Simulation summary

## In4SbAsP2 (P-42m, No. 111)
PET-OMat-S (machine-learned potential) results
v_L (polycrystal): 4.070 km s⁻¹
aggregate shear-wave velocity V_S: 2.280 km s⁻¹
θ_D from the mean sound velocity: 244.1 K

## SnSiGe2O8 (C2, No. 5)
PBEsol results
v_L (polycrystal): 3.246 km s⁻¹
aggregate shear-wave velocity V_S: 2.262 km s⁻¹
θ_D from the mean sound velocity: 294.6 K

## TlK3Cl4 (Pm-3m, No. 221)
PBE results
v_L (polycrystal): 3.140 km s⁻¹
aggregate shear-wave velocity V_S: 1.726 km s⁻¹
θ_D from the mean sound velocity: 178.4 K

## half-Heusler ScAuSn (F-43m)
PET-OMat-S (machine-learned potential) results
v_L (polycrystal): 4.011 km s⁻¹
aggregate shear-wave velocity V_S: 2.139 km s⁻¹
θ_D from the mean sound velocity: 250.1 K

## spinel MgIn2O4 (Fd-3m)
SevenNet-0 (machine-learned potential) results
v_L (polycrystal): 5.839 km s⁻¹
aggregate shear-wave velocity V_S: 2.955 km s⁻¹
θ_D from the mean sound velocity: 416.3 K

## Si3Sn2C (P321, No. 150)
PBEsol results
v_L (polycrystal): 5.945 km s⁻¹
aggregate shear-wave velocity V_S: 3.420 km s⁻¹
θ_D from the mean sound velocity: 417.4 K

## LiAgS (F-43m, No. 216)
PET-OMAD-S (machine-learned potential) results
v_L (polycrystal): 4.073 km s⁻¹
aggregate shear-wave velocity V_S: 1.939 km s⁻¹
θ_D from the mean sound velocity: 252.4 K

## diamond-cubic Ge (Fd-3m)
CHGNet 0.3.0 (machine-learned potential) results
v_L (polycrystal): 3.412 km s⁻¹
aggregate shear-wave velocity V_S: 0.875 km s⁻¹
θ_D from the mean sound velocity: 103.3 K
observed: longitudinal speed of sound 5.18 km/s (293 K), transverse speed of sound 3.2 km/s (cubic), Debye temperature 362 K (below 4 K)